Computed values

Calculations on perovskite SrTiO3 with 1 Ga for Ti and 1 interstitial H in 8 formula units (lowest arrangement found, stress-free, space group Pm, pseudocubic axes a ≤ b ≤ c) with PBEsol on r2SCAN+rVV10 geometries (remark: not checked against measurements; its symmetry isn't settled) yield a site-averaged aa component of the H Born effective charge tensor of 0.72 e, an average Born dynamical charge of H along b of 0.82 e and a mean cc component of the Born effective charge tensor of H of 0.36 e.